We ran DFT (LDA) on YSc2Al2N5 (Immm) (remark: doubtful: it includes the strain energy of another functional's geometry) and found that its mixing energy relative to YSc4N5 and YAl4N5 in the Immm structure is 103.7 meV per atom.